ordered Ta0.5Nb0.5O2Br (Pm, no. 6) by r2SCAN with spin-orbit coupling => CBM Rashba splitting parameter calculated with r²SCAN 0.10 eV Å, r²SCAN single-axis weight of the spin polarisation at the bottom of the conduction band 98 %, overall single-axis fraction of the CBM spin texture (r2SCAN) 98 %, ΔE_valley (VBM, r2SCAN) 0.000 meV
ZrPo3Cl6 (P2) by r2SCAN with spin-orbit coupling => CBM Rashba splitting parameter calculated with r²SCAN 1.28 eV Å, r²SCAN single-axis weight of the spin polarisation at the bottom of the conduction band 99 %, overall single-axis fraction of the CBM spin texture (r2SCAN) 95 %, ΔE_valley (VBM, r2SCAN) 0.000 meV
LaLi2SbS4 (C2, no. 5) by r2SCAN with spin-orbit coupling => CBM Rashba splitting parameter calculated with r²SCAN 1.43 eV Å, r²SCAN single-axis weight of the spin polarisation at the bottom of the conduction band 100 %, overall single-axis fraction of the CBM spin texture (r2SCAN) 99 %, ΔE_valley (VBM, r2SCAN) 0.000 meV
BiCuHgS3 (Pc) by r2SCAN with spin-orbit coupling => CBM Rashba splitting parameter calculated with r²SCAN 1.28 eV Å, r2SCAN Rashba coefficient α_R at the valence band maximum 0.19 eV Å, ΔE_valley (VBM, r2SCAN) 0.000 meV